Calculated properties

We ran r²SCAN+rVV10 on the reaction Si-O + H2O → Si-OH + H-O of one molecule with one Si-O bond in BSG (Si₃₀B₈O₇₂, B:Si = 4:15) (at one 1.63 Å bond picked for a low transition state and for a low product, with the attacked Si bonded to 4 O, and the leaving O to 1 B and 1 Si at an angle of 137° to the bond, before the molecule comes) (remark: the glass is a bond-switching model) and found that its atoms-in-molecules (AIM) charge on the Si undergoing attack is 3.27 e and its net atomic charge of the leaving O from Bader analysis is -1.62 e. We ran LC-ωPBE-D3(BJ)/SMD//B3LYP-D4 on the aqueous reaction H2O2 + Ge(OH)3(OSiH3) → Ge(OH)3(OOH) + SiH3(OH) (undissociated molecules at 1 mol/L in pure water, no explicit solvent) (remark: checked against only a few measurements) and found that its Gibbs free energy of reaction at 25 °C is 25.4 kJ mol⁻¹. We ran r²SCAN ΔSCF on r²SCAN+rVV10 geometries on a C atom (bonded to 3 H and Si; one of 3 alike) of intact adsorbed SiHMe3 on clean NiAl(110) surface (1.08 nm⁻² coverage) (remark: not checked against measurements; the hole is probably overscreened in this small cell) and found that its core-level C 1s binding-energy shift (relative to C bonded to 3 H and Si in gaseous SiHMe3, after adding the adsorbate-free surface's work function) is -0.65 eV and its final-state (screening) part of the C 1s shift (relative to C bonded to 3 H and Si in gaseous SiHMe3, after adding the adsorbate-free surface's work function) is -1.74 eV. We ran dielectric-dependent range-separated hybrid r²SCAN on Br substituting for S in free-standing monolayer 1T-ZrS₂ (remark: a shallow level, mostly set by the cell's size; depends on the cell's size; such values missed their lab check) and found that its trap level E_t − E_v (+1/0) is 2.20 eV, its trap depth E_c − E_t (+1/0) is 0.65 eV and its (+1/0) charge transition level relative to the vacuum level is -5.30 eV. We ran CCSD(T)//ωB97X-D3(BJ) on electron-impact ion-pair formation from gas-phase MoF₂(OH) yielding MoF₂⁺ and OH⁻ (remark: not checked against measurements) and found that its thermochemical threshold at 0 K is 11.51 eV. When one NH3 molecule in hydrogenated silicon nitride glass (SiN:H, H atomic fraction 20%) represented by Si₄₄N₆₂H₂₆ is calculated with r²SCAN on r²SCAN+rVV10 geometries (remark: not checked against measurements; the glass is a bond-switching model; for the intact gas, which may also react with the glass; in some cells a lower path may be missing), the median activation energy of permeability for 5 model cells (peak of the lowest-barrier path across the glass, gas-phase reference) is 2.02 eV. When Si-site Sb in α-quartz silicon(IV) oxide (chemical potentials referenced to the elemental phases) is calculated with rev-vdW-DF2 with HSE06 band edges (remark: not converged with the cell's size; not checked against measurements), the defect formation energy E^f for a mid-gap Fermi level is 6.49 eV and the preferred defect charge q with the electron chemical potential at mid-gap is -1 e. We ran RPBE-D3//r²SCAN+rVV10 on ClF₃ on clean anatase TiO₂(101) (coverage 0.86 × 10¹⁴ cm⁻², molecular state) (remark: not checked against measurements; at best metastable, as a reacted form is lower in r2SCAN+rVV10) and found that its adsorption energy E_ads (negative = exothermic) is -0.71 eV.